First-principles data

AlCr3Mn2S8 (space group No. 166) by DFT (r2SCAN) => a 7.149 Å, unit-cell parameter c 17.46 Å
V3Cr3Mn2 (space group Pmmm) by optB86b-vdW => DOS within ~0.4 eV of EF 0.647 states/eV per atom
Al4GaN5 (space group No. 82) by DFT-PBEsol (remark: doubtful) => electron band mass 0.37 mₑ
AlGaCl4 (space group No. 14), O on the Cl site (OCl) (site 2 of 4), substituted fraction x = 1/16 by hybrid DFT (HSE06) => calculated widest band gap in the vicinity of the Fermi level 2.501 eV, calculated HOMO-LUMO gap 1.799 eV, total spin magnetic moment of the cell 1 μ_B